Computed values

* Mo3PtB3 [Cmcm]: r2SCAN bare conduction-electron plasma energy E<sub>p</sub> 3.79 eV, minimum unscreened ħω_p over polarizations 3.44 eV, solar energy absorption of an opaque layer 38 %, visible transmittance T<sub>vis</sub> at a film thickness of 10 nm 16 %, spectral width of the indefinite-permittivity range 0.00 eV, average imaginary part of the interband relative permittivity (800–2500 nm) 52
* TiTaN [P4/mmm]: r2SCAN bare conduction-electron plasma energy E<sub>p</sub> 4.18 eV, minimum unscreened ħω_p over polarizations 3.74 eV, ħω of the lowest plasmon 13.94 eV, solar energy absorption of an opaque layer 44 %, visible transmittance T<sub>vis</sub> at a film thickness of 10 nm 22 %, spectral width of the indefinite-permittivity range 0.00 eV
* PdBi<sub>2</sub> [I4/mmm]: r2SCAN+rVV10 bare conduction-electron plasma energy E<sub>p</sub> 6.45 eV, minimum unscreened ħω_p over polarizations 5.65 eV, ħω of the lowest plasmon 13.82 eV, Q<sub>LSP</sub> (−ε′/ε″) at 633 nm 0.19, solar energy absorption of an opaque layer 36 %, visible transmittance T<sub>vis</sub> at a film thickness of 10 nm 16 %
* BiInS2 [R-3m]: r2SCAN+rVV10 bare conduction-electron plasma energy E<sub>p</sub> 4.45 eV, minimum unscreened ħω_p over polarizations 0.79 eV, ħω of the lowest plasmon 1.64 eV, interband absorption onset energy 1.69 eV, photon-energy span of the clear window above the plasmon 0.04 eV, solar energy absorption of an opaque layer 51 %
* CuAu<sub>4</sub>Sn [Pmmm]: r2SCAN bare conduction-electron plasma energy E<sub>p</sub> 7.12 eV, minimum unscreened ħω_p over polarizations 6.60 eV, ħω of the lowest plasmon 10.82 eV, Q<sub>LSP</sub> (−ε′/ε″) at 633 nm 1.1, solar energy absorption of an opaque layer 23 %, visible transmittance T<sub>vis</sub> at a film thickness of 10 nm 26 %
* Mg<sub>5</sub>PdAu<sub>2</sub> [Pbam]: r2SCAN bare conduction-electron plasma energy E<sub>p</sub> 6.53 eV, minimum unscreened ħω_p over polarizations 6.32 eV, ħω of the lowest plasmon 9.14 eV, Q<sub>LSP</sub> (−ε′/ε″) at 633 nm 2.0, solar energy absorption of an opaque layer 18 %, visible transmittance T<sub>vis</sub> at a film thickness of 10 nm 34 %
* Sc<sub>4</sub>GeSbTe<sub>2</sub> [P2/m]: r2SCAN bare conduction-electron plasma energy E<sub>p</sub> 3.24 eV, minimum unscreened ħω_p over polarizations 3.06 eV, ħω of the lowest plasmon 0.74 eV, photon-energy span of the clear window above the plasmon 0.00 eV, solar energy absorption of an opaque layer 60 %, visible transmittance T<sub>vis</sub> at a film thickness of 10 nm 36 %
* Co<sub>2</sub>CuSi<sub>2</sub> [P4/mbm]: r2SCAN bare conduction-electron plasma energy E<sub>p</sub> 3.52 eV, minimum unscreened ħω_p over polarizations 3.42 eV, ħω of the lowest plasmon 20.83 eV, solar energy absorption of an opaque layer 50 %, visible transmittance T<sub>vis</sub> at a film thickness of 10 nm 29 %, spectral width of the indefinite-permittivity range 0.00 eV
* ScMgRu<sub>4</sub>Ga<sub>2</sub> [P4/mmm]: r2SCAN bare conduction-electron plasma energy E<sub>p</sub> 5.29 eV, minimum unscreened ħω_p over polarizations 5.22 eV, ħω of the lowest plasmon 18.97 eV, Q<sub>LSP</sub> (−ε′/ε″) at 633 nm 0.32, solar energy absorption of an opaque layer 37 %, visible transmittance T<sub>vis</sub> at a film thickness of 10 nm 42 %
* HfPdSn [P6<sub>3</sub>mc]: r2SCAN bare conduction-electron plasma energy E<sub>p</sub> 2.00 eV, minimum unscreened ħω_p over polarizations 1.50 eV, ħω of the lowest plasmon 13.56 eV, solar energy absorption of an opaque layer 51 %, visible transmittance T<sub>vis</sub> at a film thickness of 10 nm 21 %, spectral width of the indefinite-permittivity range 0.00 eV
* YMgNi<sub>2</sub>In<sub>4</sub> [Amm2]: r2SCAN bare conduction-electron plasma energy E<sub>p</sub> 4.24 eV, minimum unscreened ħω_p over polarizations 3.68 eV, ħω of the lowest plasmon 12.56 eV, solar energy absorption of an opaque layer 40 %, visible transmittance T<sub>vis</sub> at a film thickness of 10 nm 21 %, spectral width of the indefinite-permittivity range 0.00 eV
* ScPtGa2 [Cmcm]: r2SCAN bare conduction-electron plasma energy E<sub>p</sub> 4.30 eV, minimum unscreened ħω_p over polarizations 3.75 eV, ħω of the lowest plasmon 14.77 eV, solar energy absorption of an opaque layer 44 %, visible transmittance T<sub>vis</sub> at a film thickness of 10 nm 23 %, spectral width of the indefinite-permittivity range 0.00 eV
* La<sub>2</sub>AgGa<sub>2</sub> [C2/m]: r2SCAN bare conduction-electron plasma energy E<sub>p</sub> 2.27 eV, minimum unscreened ħω_p over polarizations 1.88 eV, ħω of the lowest plasmon 12.16 eV, Q<sub>LSP</sub> (−ε′/ε″) at 633 nm 0.05, solar energy absorption of an opaque layer 44 %, visible transmittance T<sub>vis</sub> at a film thickness of 10 nm 26 %
* Y<sub>5</sub>Ge<sub>3</sub>C [P6<sub>3</sub>/mcm]: r2SCAN bare conduction-electron plasma energy E<sub>p</sub> 1.90 eV, minimum unscreened ħω_p over polarizations 1.09 eV, ħω of the lowest plasmon 14.92 eV, solar energy absorption of an opaque layer 54 %, visible transmittance T<sub>vis</sub> at a film thickness of 10 nm 29 %, spectral width of the indefinite-permittivity range 0.00 eV
* La<sub>5</sub>As<sub>4</sub>S [Immm]: r2SCAN+rVV10 bare conduction-electron plasma energy E<sub>p</sub> 2.98 eV, minimum unscreened ħω_p over polarizations 2.86 eV, ħω of the lowest plasmon 0.94 eV, photon-energy span of the clear window above the plasmon 0.40 eV, solar energy absorption of an opaque layer 67 %, visible transmittance T<sub>vis</sub> at a film thickness of 10 nm 48 %
* Ti<sub>3</sub>NbC<sub>2</sub> [R-3m]: r2SCAN bare conduction-electron plasma energy E<sub>p</sub> 3.81 eV, minimum unscreened ħω_p over polarizations 3.69 eV, ħω of the lowest plasmon 18.29 eV, solar energy absorption of an opaque layer 46 %, visible transmittance T<sub>vis</sub> at a film thickness of 10 nm 27 %, spectral width of the indefinite-permittivity range 0.00 eV
* CaTaRh<sub>2</sub> [P4/mmm]: r2SCAN bare conduction-electron plasma energy E<sub>p</sub> 4.16 eV, minimum unscreened ħω_p over polarizations 3.89 eV, ħω of the lowest plasmon 11.58 eV, solar energy absorption of an opaque layer 47 %, visible transmittance T<sub>vis</sub> at a film thickness of 10 nm 27 %, spectral width of the indefinite-permittivity range 0.00 eV
* YAgGa [P-6m2]: r2SCAN bare conduction-electron plasma energy E<sub>p</sub> 3.51 eV, minimum unscreened ħω_p over polarizations 3.32 eV, ħω of the lowest plasmon 7.46 eV, Q<sub>LSP</sub> (−ε′/ε″) at 633 nm 0.25, solar energy absorption of an opaque layer 44 %, visible transmittance T<sub>vis</sub> at a film thickness of 10 nm 31 %
* Mg<sub>4</sub>RhZn<sub>3</sub> [P4/mmm]: r2SCAN bare conduction-electron plasma energy E<sub>p</sub> 6.55 eV, minimum unscreened ħω_p over polarizations 6.27 eV, ħω of the lowest plasmon 12.60 eV, Q<sub>LSP</sub> (−ε′/ε″) at 633 nm 1.5, solar energy absorption of an opaque layer 22 %, visible transmittance T<sub>vis</sub> at a film thickness of 10 nm 24 %
* Hf<sub>2</sub>ZrRh<sub>4</sub>Si<sub>4</sub> [Immm]: r2SCAN bare conduction-electron plasma energy E<sub>p</sub> 3.46 eV, minimum unscreened ħω_p over polarizations 2.51 eV, ħω of the lowest plasmon 19.76 eV, solar energy absorption of an opaque layer 47 %, visible transmittance T<sub>vis</sub> at a film thickness of 10 nm 23 %, spectral width of the indefinite-permittivity range 0.00 eV
* Pd<sub>3</sub>PtAl<sub>3</sub>Si [R3]: r2SCAN bare conduction-electron plasma energy E<sub>p</sub> 4.40 eV, minimum unscreened ħω_p over polarizations 4.27 eV, ħω of the lowest plasmon 19.21 eV, solar energy absorption of an opaque layer 48 %, visible transmittance T<sub>vis</sub> at a film thickness of 10 nm 23 %, spectral width of the indefinite-permittivity range 0.00 eV
* CaAgAu2Ga2 [P-3m1]: r2SCAN bare conduction-electron plasma energy E<sub>p</sub> 6.44 eV, minimum unscreened ħω_p over polarizations 5.14 eV, ħω of the lowest plasmon 11.70 eV, Q<sub>LSP</sub> (−ε′/ε″) at 633 nm 0.51, solar energy absorption of an opaque layer 31 %, visible transmittance T<sub>vis</sub> at a film thickness of 10 nm 28 %
* Mn<sub>2</sub>Pt<sub>5</sub>Cu [I4/mmm]: r2SCAN bare conduction-electron plasma energy E<sub>p</sub> 5.38 eV, minimum unscreened ħω_p over polarizations 4.76 eV, Q<sub>LSP</sub> (−ε′/ε″) at 633 nm 0.07, solar energy absorption of an opaque layer 36 %, visible transmittance T<sub>vis</sub> at a film thickness of 10 nm 17 %, spectral width of the indefinite-permittivity range 0.00 eV
* FeCo<sub>4</sub>Ir [P4/mmm]: r2SCAN bare conduction-electron plasma energy E<sub>p</sub> 6.24 eV, minimum unscreened ħω_p over polarizations 5.87 eV, ħω of the lowest plasmon 14.87 eV, Q<sub>LSP</sub> (−ε′/ε″) at 633 nm 0.36, solar energy absorption of an opaque layer 34 %, visible transmittance T<sub>vis</sub> at a film thickness of 10 nm 27 %
* Sr<sub>4</sub>GaGe<sub>3</sub> [Pmm2]: r2SCAN bare conduction-electron plasma energy E<sub>p</sub> 2.23 eV, minimum unscreened ħω_p over polarizations 0.51 eV, ħω of the lowest plasmon 11.86 eV, solar energy absorption of an opaque layer 60 %, visible transmittance T<sub>vis</sub> at a film thickness of 10 nm 30 %, spectral width of the indefinite-permittivity range 0.37 eV
* PdPtBi<sub>4</sub> [P2<sub>1</sub>/c]: r2SCAN+rVV10 bare conduction-electron plasma energy E<sub>p</sub> 3.52 eV, minimum unscreened ħω_p over polarizations 3.46 eV, ħω of the lowest plasmon 14.30 eV, Q<sub>LSP</sub> (−ε′/ε″) at 633 nm 0.27, solar energy absorption of an opaque layer 33 %, visible transmittance T<sub>vis</sub> at a film thickness of 10 nm 14 %
* BaAg6Zn6 [Immm]: r2SCAN bare conduction-electron plasma energy E<sub>p</sub> 5.66 eV, minimum unscreened ħω_p over polarizations 5.46 eV, ħω of the lowest plasmon 9.02 eV, Q<sub>LSP</sub> (−ε′/ε″) at 633 nm 1.2, solar energy absorption of an opaque layer 24 %, visible transmittance T<sub>vis</sub> at a film thickness of 10 nm 29 %
* BaSrMg<sub>6</sub> [Amm2]: r2SCAN bare conduction-electron plasma energy E<sub>p</sub> 3.40 eV, minimum unscreened ħω_p over polarizations 3.30 eV, ħω of the lowest plasmon 9.23 eV, Q<sub>LSP</sub> (−ε′/ε″) at 633 nm 1.8, solar energy absorption of an opaque layer 25 %, visible transmittance T<sub>vis</sub> at a film thickness of 10 nm 44 %
* Y<sub>4</sub>CO<sub>2</sub>N [I4/mmm]: r2SCAN bare conduction-electron plasma energy E<sub>p</sub> 4.10 eV, minimum unscreened ħω_p over polarizations 3.96 eV, ħω of the lowest plasmon 12.76 eV, solar energy absorption of an opaque layer 61 %, visible transmittance T<sub>vis</sub> at a film thickness of 10 nm 57 %, spectral width of the indefinite-permittivity range 0.00 eV
* YbRhIn<sub>4</sub> [Pmma]: r2SCAN bare conduction-electron plasma energy E<sub>p</sub> 3.20 eV, minimum unscreened ħω_p over polarizations 2.95 eV, ħω of the lowest plasmon 12.59 eV, Q<sub>LSP</sub> (−ε′/ε″) at 633 nm 0.07, solar energy absorption of an opaque layer 40 %, visible transmittance T<sub>vis</sub> at a film thickness of 10 nm 14 %
* LiPd<sub>5</sub>Tl<sub>2</sub> [I4/mmm]: r2SCAN bare conduction-electron plasma energy E<sub>p</sub> 4.54 eV, minimum unscreened ħω_p over polarizations 4.20 eV, Q<sub>LSP</sub> (−ε′/ε″) at 633 nm 0.60, solar energy absorption of an opaque layer 35 %, visible transmittance T<sub>vis</sub> at a film thickness of 10 nm 25 %, spectral width of the indefinite-permittivity range 0.00 eV
* ScAg<sub>6</sub>Si<sub>2</sub> [P4/mmm]: r2SCAN bare conduction-electron plasma energy E<sub>p</sub> 5.08 eV, minimum unscreened ħω_p over polarizations 4.89 eV, ħω of the lowest plasmon 10.58 eV, Q<sub>LSP</sub> (−ε′/ε″) at 633 nm 0.41, solar energy absorption of an opaque layer 34 %, visible transmittance T<sub>vis</sub> at a film thickness of 10 nm 32 %